With HISS, we obtain for C on Si's site near the interface of SiO2 on the polar faces of 4H-SiC (6.4 Å into the 4H-SiC from interface 2, the C face, (000-1), of 4H-SiC against SiO2) (remark: one site in one model; shallow levels aren't counted) a thermodynamically stable charge state over the entire 4H-SiC band gap of 0.00 e.